Calculated properties

formula  space group  system  method  result
ordered MgZr0.5Ti0.5  -  film with its surfaces parallel to the (110) planes, ca. 8 Å thick, outermost magnesium exchanged for lithium  PBEsol+DMFT  theoretical band gap 0.00 eV
ordered Cd0.6Hg0.4Se  R3m  -  HISS  theoretical widest gap near the Fermi level 1.047 eV; theoretical gap between filled and empty levels 1.047 eV
AuPtCa2  Fm-3m  Y_Ca, substitution level 1/16  DFT-HSE06  density of states within about 0.4 eV of the Fermi level 0.411 states/eV per atom
NiCs4As2  R-3m  -  DFT-r2SCAN  largest spin moment on one atom 1.056 μB
Ag2Mg4Ca(0 0 1) surface  P4_2/mnm  thickness t = 4.5 Å  DFT-PBEsol  surface energy 0.85 J/m2
NiCu2Al  I-4m2  (100) surface, 3.6 Å film  DFT-HSE06  theoretical band gap 0.00 eV
NiZr3Hf3Sb2  P31m  neutral Vac_Zr, supercell of 27 atoms  DFT-PBEsol  density of states within about 0.4 eV of the Fermi level 0.851 states/eV per atom
Al4Rb3KAs4O2  P1  -  DFT-PBEsol  energy of mixing from Rb2Al2As2O and K2Al2As2O in the C2/m structure 1.565 meV/atom
RhSeI  P2_1/m  -  SG4  theoretical smallest direct gap 0.787 eV
W3Ta2C5  P-6m2  neutral C_i, supercell of 40 atoms  DFT-r2SCAN  density of states within about 0.4 eV of the Fermi level 0.307 states/eV per atom
ScGe3(0 0 1) surface  Cmcm  thickness t = 5.7 Å  DFT-PBEsol  work function 4.25 eV
KTaN2  I-42d  -  DFT-PBEsol  energy of formation -0.96 eV/atom